Computed values

Compound	Symmetry	Functional	Result
hexagonal Mg2Ni	P6222	DFT-r2SCAN	dip position in the reflection spectrum 630 nm; reflectivity at the bottom of the spectral dip 54 %
Cu3MgNi4O12	No. 204	r2SCAN+U	mean atomic volume 9 Å³ per atom
MnRh4In3	No. 123	DFT-r2SCAN	CIELAB lightness L* 76; CIELAB a* (+ red, − green) 0.00; CIELAB b* 4; C*ab 4
Fr2Pt3S4	No. 69	r2SCAN + spin-orbit coupling	r2SCAN+SOC band gap 1.80 eV